DFT results

1. cubic MgYRh<sub>4</sub> (F-43m, no. 216): WC N(E) within ~0.2 eV of E<sub>F</sub> 0.822 states/eV per atom